DFT results

Within DFT (PBE), GaYBi2 in P3m1 is found to have a heat of formation of -0.1 eV atom⁻¹.